## Au₃Ag₄ (Immm), uniaxial [100] strain of +2.25%
TM results
N(E) within ~0.2 eV of EF: 0.258 states/eV per atom

## Sn3S3Se2Te (P3m1)
optB88-vdW results
N(E) within ~0.2 eV of EF: 0.168 states/eV per atom

## Ag₈Co (I4/mmm)
r²SCAN results
remark: not the ground state
N(E) within ~0.2 eV of EF: 0.285 states/eV per atom
spin polarization ratio near the Fermi energy: -13.63 %
Voigt–Reuss–Hill shear modulus: 32.79 GPa
E_Hill: 89.23 GPa
C11: 161.8 GPa
C12: 62.72 GPa

## Pt3S3TeSe2 (Cm), -1.6% biaxial strain in the (001) plane
PBEsol results
N(E) within ~0.2 eV of EF: 0.215 states/eV per atom
strain energy: 5.255 meV atom⁻¹
mean in-plane stress σ∥ (positive = tensile): -2.640 GPa